| crystal | symmetry | system | method | remark | result |
|---|---|---|---|---|---|
| RaPdZn | P-6m2 | (11-20) face | r2SCAN meta-GGA | - | vacuum work function 2.6 eV |
| Ta3SnB | Cmcm | (010) surface | r2SCAN+rVV10 | - | vacuum work function 4.3 eV |
| Pd4Bi | I4/m | - | r2SCAN meta-GGA | - | ρ 12.59 g/cm³; energy above the lowest-energy combination of other phases 3 meV/atom; cohesive energy 3.95 eV atom⁻¹; total DOS at the Fermi energy 0.51 per eV per atom |
| threefold-coordinated F adjacent to Ge and La in ZrO2 at Δμ(O) = −3.1 eV | - | - | VASP (PBEsol, Makov-Payne) | Fermi level 2 eV below the conduction edge | formation energy of the defect 1.04 eV |
| TiOBr2 | Imm2 | (010) face | HSE06, with the vacuum from r2SCAN+rVV10 | - | HSE06 depth of the valence band maximum below the vacuum level 7.57 eV; electron affinity χ of the lowest-energy surface calculated with HSE06 4.93 eV |
| Cs2Pd4In3 | P-3m1 | - | r2SCAN+rVV10 | - | ρ 6.34 g/cm³; energy above the lowest-energy combination of other phases 85 meV/atom; cohesive energy 3.41 eV atom⁻¹; total DOS at the Fermi energy 0.48 per eV per atom |
| ZrGeSb | P4/nmm | (001) face | r2SCAN+rVV10 | - | surface energy σ 1.1 J/m^2 |
| Pt3Al/Re/Rh(111) at +2% strain, 50 °C | - | - | Our DFT code (PBE) | - | d-band centre position Ed -3.02 eV; minimum site-exchange energy with the second layer 0.58 eV; Ead of CO -1.39 eV; metal–CO stretching frequency for on-top CO 454 cm⁻¹; stretching frequency ν(C–O) for top-site CO 2058 cm⁻¹ |
| K3VO4 | P213 | - | r2SCAN meta-GGA | - | high-frequency dielectric constant ε∞ (r2SCAN) 2.68 |
| NbPt5Si | P4/mmm | - | DFT (PBEsol) | - | ρ 16.96 g/cm³; total DOS at the Fermi energy 0.76 per eV per atom |
| Pd6As2P | I4/mmm | - | r2SCAN meta-GGA | - | ρ 9.55 g/cm³; cohesive energy 4.10 eV atom⁻¹; total DOS at the Fermi energy 0.502 per eV per atom |
| Li–O complex in Al20Ga16N36 | - | - | VASP (HSE06 on PBE+U geometries) | - | trap energy measured from the top of the valence band 1.131 eV; common logarithm of the hole capture coefficient Ch -6.09 cm³/s; temperature of the DLTS peak maximum 482 K; radiative electron capture rate constant 0.178 10⁻¹³ cm³/s |
| Ca2LaSiN | P4/mmm | - | r2SCAN+rVV10 | - | ρ 3.80 g/cm³; energy above the lowest-energy combination of other phases -32 meV/atom; cohesive energy 4.65 eV atom⁻¹; total DOS at the Fermi energy 0.02 per eV per atom |
| LiSi5BO12 | P1 | - | r2SCAN meta-GGA | - | heat of formation -2.9 eV atom⁻¹ |
| BN: monolayer hexagonal BN with 2 B and 2 O added, and 1 N removed, structure ff402d | - | - | Our DFT code (PBEsol) | - | net change in energy since the start 0.12 eV |
| SrZrGe2O7 | C2 | - | r2SCAN meta-GGA | - | donor level depth EC − ED (hydrogenic model) 67.06 meV; donor Bohr radius 8.9 Å; total (electronic + ionic) dielectric constant ε0 for screening of a point charge 12.4 |